First-principles data

Crystal, Case, Functional, Remark, "EB(Rh 3d5/2) (EF = 0, calibrated to one experimental line) [eV]", Rh 3d5/2 core-level shift with respect to the substrate line [eV]
bare Rh(111), "surface Rh atom (bonded to 9 Rh, and to W of the adsorbate; 0.1 Å above the adsorbate-free surface's top heavy atom) beside the adsorbed product of the step WCl5 → WCl4* + Cl*, coverage 1.01 per nm²", RPBE ΔSCF on r2SCAN+rVV10 geometries, "its lab check passed, but had no case like this; the product may have lower forms", 307.54, 0.32